{"formula": "BaSrCd4As4", "sg": "P-3m1", "case": "1 + 1 superlattice", "xc": "PBEsol", "remark": "doubtful: it includes the strain energy of another functional's geometry", "energy of formation [eV/atom]": -0.61}
{"formula": "B2 cesium iodide", "xc": "AM05", "energy of formation [eV/atom]": -1.58, "lab value": "formation enthalpy -337 kJ/mol (298 K)"}
{"formula": "InGaSeS", "sg": "Pm", "case": "3 + 3 superlattice", "xc": "r2SCAN", "hole mass (harmonic mean over directions) [m_e]": 0.450}
{"formula": "SnSiCS", "case": "2D form, 2L, θ = 180°, Sn atop S", "xc": "PBEsol", "remark": "doubtful", "ionization energy [eV]": 3.73}
{"formula": "Zr₂CN", "sg": "P-3m1, trigonal", "case": "superlattice with a 1 + 1 repeat", "xc": "PET-OMAD-S (machine-learned potential)", "volume [Å³/atom]": 12.2}
{"formula": "Al3Ga3P4As2", "sg": "Cm", "case": "2 + 2 superlattice", "xc": "MS2", "hole mass (harmonic mean over directions) [m_e]": 0.291}
{"formula": "In4Sb3P", "sg": "P-43m", "xc": "PBEsol", "remark": "doubtful: it includes the strain energy of another functional's geometry", "energy of formation [eV/atom]": -0.07}
{"formula": "gallium selenide (GaSe)", "case": "2D form, bilayer, 180° twist, Se above a hollow site", "xc": "rVV10", "ionization energy [eV]": 5.57}